{"compound": "CaY2ZrP4", "space_group": "P2/m", "system": "neutral Y vacancy (site 1 of 2), 32-atom cell, from the pure elements", "method": "MS-PBEl", "remark": "doubtful: it includes the strain energy of another functional's geometry", "defect formation energy [eV]": 6.47}
{"compound": "Pb2 Se3 Sn1(010) slab", "space_group": "#65", "system": "t_film = 9.1 Å", "method": "HISS", "electron affinity [eV]": 3.66}
{"compound": "HfZrZn4", "space_group": "Immm", "method": "DFT (r2SCAN)", "energy of formation [eV per atom]": -0.31}
{"compound": "Ca1 Mg2 Pt1", "space_group": "#62", "system": "lithium-on-magnesium substitution, 1 in every 16 substituted", "method": "r2SCAN+SOC", "density of states within about 0.4 eV of the Fermi level [states/eV per atom]": 0.459}
{"compound": "Cu2 In1", "space_group": "#227", "method": "hybrid DFT (HSE06)", "remark": "doubtful", "density of states within about 0.4 eV of the Fermi level [states/eV per atom]": 0.228}
{"compound": "monoclinic Cs2CdI4", "space_group": "#11", "system": "indium-on-cadmium substitution, 1 in every 4 substituted", "method": "DFT (r2SCAN)", "net spin moment of the cell [μB]": 1, "largest spin moment on one atom [μB]": 0.288}
{"compound": "Rb2 Te5", "space_group": "#12", "system": "neutral rubidium self-interstitial, 28-atom simulation cell, Rb-rich chemical potentials", "method": "PBEsol+D3(BJ)", "remark": "doubtful: it includes the strain energy of another functional's geometry", "defect formation energy [eV]": -0.94}
{"compound": "As1 Sc2(001) slab", "space_group": "#129", "system": "t_film = 14.8 Å", "method": "hybrid DFT (HSE06)", "remark": "doubtful: it includes the strain energy of another functional's geometry", "surface energy [J/m²]": 1.16}